DFT results

fluorinated α-Al2O3(0001), with 10.2 F per nm², reaction Al* + 3 F* + THF(g) → Al vacancy + AlF3(THF)(g) at a top Al atom (originally bonded to 3 F and 3 O), in a rebuilt form of the surface, 1.37 nm² cell | HSE06-D3(BJ)//r²SCAN+rVV10 (remark: not checked against measurements; the surface has many rebuilt forms, and lower ones may exist) | overall reaction energy, normalized per atom removed: 2.88 eV
fluorinated (1̄11)-oriented slab of monoclinic ZrO₂ with 18.0 × 10¹⁴ fluorine atoms per cm², reaction Zr* + 4 F* + 4 CH3SH(g) → Zr vacancy + Zr(SCH3)4(g) + 4 HF(g) at a top Zr atom (originally bonded to 6 F; already out on the surface, 6.4 Å from its lattice site), after surface restructuring, in a cell of 1.33 nm² | ωB97M-V//r²SCAN+rVV10 (remark: r2SCAN+rVV10 missed its lab check on which materials etch; the surface has many rebuilt forms, and lower ones may exist; the surface is metastable, as it has a lower form) | overall reaction energy, normalized per atom removed: 6.32 eV
α-AlF₃(011̄2) at the pentacoordinated surface site, reaction Al* + 3 F* + 2 CH3COOH(g) → Al vacancy + AlF(CH3COO)2(g) + 2 HF(g) at a top Al atom (originally bonded to 5 F), 1.92 nm² surface cell | rev-vdW-DF2//r²SCAN+rVV10 (remark: r2SCAN+rVV10 missed its lab check on which materials etch) | overall reaction energy, normalized per atom removed: 4.46 eV